DFT results

| formula | system | method | remark | lg(r$_{net}$ / s⁻¹) per site, competing pathways excluded, T = 150 °C | lg(r$_{net}$ / s⁻¹) per site, competing pathways excluded, T = 250 °C | lg(r$_{net}$ / s⁻¹) per site, competing pathways excluded, T = 350 °C |
|---|---|---|---|---|---|---|
| bare Ru(0001) | reaction Ru(tmm)(CO)3 → Ru(tmm)(CO)3* (between the inhibitors; Ru(tmm)(CO)3 = tricarbonyl(trimethylenemethane)ruthenium) at a full inhibitor layer of acetylacetone (enol) (bound by Hacac → C5H7O2* + ½ H2; 2.5 per nm²), less one molecule per cell,, 1.57 nm² cell, gas at 10 Pa | transition-state theory on rev-vdW-DF2//r2SCAN+rVV10 | not checked against measurements; from a constrained structure, not a true saddle; the top may be a constrained point on the way into the layer; with estimated vibrations | 3.0 | 2.3 | 1.8 |